Q: What does PBEsol on HSE06 geometries give for a substitutional Re impurity at the Si site (Re(Si)) in 4H-silicon carbide (4H polytype, charge 0, spin 1/2, on the hexagonal site of Si, about Cs symmetry, nucleus: Si with 4 C at 1.88 to 1.89 Å, 3.13 Å from the atom with the most spin) (remark: a mean over unlike nuclei or directions)?
A: The net spin within the atom's Voronoi cell is 0.019 electrons.

Q: What does DD-PBE0 on HSE06 geometries give for Co on Ti's site in anatase TiO2 in I41/amd (charge +2, spin 3/2, about C1 symmetry, nucleus: Co with 6 O at 1.76 to 1.93 Å, part of the defect and with the most spin) (remark: a lower, rearranged state exists)?
A: The net spin within the atom's Voronoi cell is 1.020 electrons.

Task: estimate the DD-PBE0 on HSE06 geometries result for a pair made of a substitutional Nb impurity at the Hf site and a substitutional S impurity at the O site (Nb(Hf)–S(O)) in m-hafnium dioxide (charge 0, spin 1/2, on the O site with 3 Hf at a mean 2.08 Å, about C1 symmetry, nucleus: Hf with 7 O at 2.04 to 2.23 Å, 3.49 Å from the atom with the most spin).
Answer: net spin within the atom's Voronoi cell 0.004 electrons

Task: estimate the hybrid DFT (HSE06) result for a substitutional Au impurity at the Zr site (Au(Zr)) in monoclinic zirconium oxide in P2_1/c (charge -2, spin 1/2, about C1 symmetry, nucleus: Zr with 7 O at 2.00 to 2.28 Å, 3.67 Å from the atom with the most spin).
Answer: net spin within the atom's Voronoi cell 0.007 electrons, atomic s spin population ρs (PAW sphere) 0.001 electrons and integrated d spin density inside the atomic PAW sphere 0.005 electrons

Q: What does r2SCAN on HSE06 geometries give for a pair made of a substitutional N impurity at the O site and a substitutional Si impurity at the La site (N(O)–Si(La)) in A-lanthanum(III) oxide (charge -1, spin 1/2, on the O site with 4 La at a mean 2.39 Å, about C1 symmetry, nucleus: La with 7 O at 2.40 to 2.91 Å, 3.81 Å from the atom with the most spin) (remark: this charge is never the stable one; the cell is far too small for this state)?
A: The net spin within the atom's Voronoi cell is 0.124 electrons.

Q: What does hybrid DFT (HSE06) give for a substitutional Re impurity at the Si site (Re(Si)) in zinc-blende SiGe (an ordered alloy, charge 0, spin 1/2, about D2d symmetry, nucleus: Si with 4 Ge at 2.40 to 2.41 Å, 3.94 Å from the atom with the most spin, mean of 4 alike)?
A: The net spin within the atom's Voronoi cell is -0.005 electrons, the atomic s spin population ρs (PAW sphere) is -0.001 electrons and the p-orbital spin population in the atom's PAW sphere is -0.002 electrons.

Q: What does hybrid DFT (HSE06) give for Ta on Hf's site next to a vacancy of O in HfZrO4 in Pc (polar orthorhombic phase, Hf and Zr in alternate (001) planes, charge -2, spin 1/2, on the O site with 1 Hf and 2 Zr at a mean 2.11 Å, about C1 symmetry, nucleus: Zr with 6 O at 2.03 to 2.31 Å, 3.06 Å from the atom with the most spin)?
A: The net spin within the atom's Voronoi cell is 0.074 electrons, the atomic s spin population ρs (PAW sphere) is 0.007 electrons, the p-orbital spin population in the atom's PAW sphere is 0.003 electrons, the integrated d spin density inside the atomic PAW sphere is 0.034 electrons and the f-projected spin magnetization within the atom's PAW sphere is 0.001 electrons.

Q: What does DD-PBE0 on HSE06 geometries give for Ir on In's site in bixbyite In2O3 in Ia-3 (charge +3, spin 3/2, on the In site with 6 O at a mean 2.18 Å, about S6 symmetry, nucleus: Ir with 6 O at 1.93 Å, part of the defect and with the most spin)?
A: The net spin within the atom's Voronoi cell is 1.632 electrons.